{"formula": "InGaZnO4", "sg": "P2/m, #10", "case": "V_Ga–V_O pair, chemically ordered alloy", "xc": "PBE0", "remark": "v_Ga(-2) can rearrange into a lower defect; v_Ga can rearrange into a lower defect", "complex binding energy for (V_Ga–V_O)[0] from V_Ga[-2] + V_O[+2] (> 0 is attractive) [eV]": 2.61}
{"formula": "monoclinic HfO2", "sg": "P21/c, #14", "case": "N_O–Y_Hf pair", "xc": "HSE06", "remark": "N_O(+5) may not be converged", "complex binding energy for (N_O–Y_Hf)[+4] from N_O[+5] + Y_Hf[-1] (> 0 is attractive) [eV]": 1.40}
{"formula": "β-Ga2O3", "case": "Sn_Ga–V_Ga pair", "xc": "r2SCAN", "remark": "Sn_Ga–v_Ga can rearrange into a lower defect; v_Ga can rearrange into a lower defect", "complex binding energy for (Sn_Ga–V_Ga)[0] from Sn_Ga[+1] + V_Ga[-1] (> 0 is attractive) [eV]": 0.82, "complex binding energy for (Sn_Ga–V_Ga)[-2] from Sn_Ga[+1] + V_Ga[-3] (> 0 is attractive) [eV]": 1.52}
{"formula": "baddeleyite (ZrO2)", "case": "Al_Zr–N_O pair", "xc": "HSE06", "remark": "Al_Zr–N_O(+4) has rearranged away from the named sites", "complex binding energy for (Al_Zr–N_O)[+4] from Al_Zr[0] + N_O[+4] (> 0 is attractive) [eV]": 3.09}
{"formula": "alpha-quartz SiO2", "sg": "P3221, #154", "case": "B_Si–Zr_Si pair", "xc": "HSE06", "complex binding energy for EF at midgap (> 0 is attractive) [eV]": 0.31, "complex binding energy for EF at the CBM (> 0 is attractive) [eV]": 0.03, "complex binding energy for neutral defects (> 0 is attractive) [eV]": 0.48}
{"formula": "wurtzite AlN", "sg": "P63mc", "case": "O on N's site next to interstitial N", "xc": "HSE06", "remark": "O_N–N_i(+2) is lower with its parts further apart; the host may rearrange around O_N–N_i(+2)", "complex binding energy for (O_N–N_i)[+2] from O_N[+1] + N_i[+1] (> 0 is attractive) [eV]": -1.19}
{"formula": "α-Al2O3", "case": "Ge_Al–Zn_Al pair", "xc": "HSE06", "remark": "some electrons of Ge_Al–Zn_Al(-4) may be the host's own; Ge_Al–Zn_Al(-4) may not be converged; some electrons of Ge_Al(-3) may be the host's own", "complex binding energy for (Ge_Al–Zn_Al)[-4] from Ge_Al[-3] + Zn_Al[-1] (> 0 is attractive) [eV]": -0.94}
{"formula": "2H-MoS2", "sg": "P63/mmc", "case": "P on S's site next to a vacancy of S", "xc": "r2SCAN", "complex binding energy for (P_S–V_S)[-1] from P_S[-1] + V_S[0] (> 0 is attractive) [eV]": 0.05}
{"formula": "HfZrO4", "sg": "Pc, #7", "case": "Si_Hf–Ta_Hf pair, chemically ordered alloy", "xc": "PBE0", "complex binding energy for (Si_Hf–Ta_Hf)[+2] from Si_Hf[+1] + Ta_Hf[+1] (> 0 is attractive) [eV]": 0.14, "complex binding energy for (Si_Hf–Ta_Hf)[+1] from Si_Hf[0] + Ta_Hf[+1] (> 0 is attractive) [eV]": 0.39, "complex binding energy for (Si_Hf–Ta_Hf)[-1] from Si_Hf[-1] + Ta_Hf[0] (> 0 is attractive) [eV]": 0.34}
{"formula": "zinc-blende SiGe", "sg": "F-43m", "case": "B on Si's site next to B on Si's site, an ordered alloy", "xc": "HSE06", "remark": "B_Si–B_Si(-2) can rearrange into a lower defect; B_Si(-1) can rearrange into a lower defect", "complex binding energy for EF at the VBM (> 0 is attractive) [eV]": -0.39, "complex binding energy for EF at midgap (> 0 is attractive) [eV]": -0.39, "complex binding energy for EF at the CBM (> 0 is attractive) [eV]": -0.39, "complex binding energy for neutral defects (> 0 is attractive) [eV]": -0.39}
{"formula": "hafnon (HfSiO4)", "case": "La_Hf–Si_Hf pair", "xc": "HSE06", "complex binding energy for EF at midgap (> 0 is attractive) [eV]": 0.34, "complex binding energy for EF at the CBM (> 0 is attractive) [eV]": -0.32, "complex binding energy for neutral defects (> 0 is attractive) [eV]": 0.89}
{"formula": "zinc-blende SiC", "case": "V_Si–H_i pair", "xc": "HSE06", "remark": "v_Si–H_i can rearrange into a lower defect; v_Si can rearrange into a lower defect", "complex binding energy for (V_Si–H_i)[0] from V_Si[-1] + H_i[+1] (> 0 is attractive) [eV]": 3.98, "complex binding energy for (V_Si–H_i)[-1] from V_Si[0] + H_i[-1] (> 0 is attractive) [eV]": 4.54}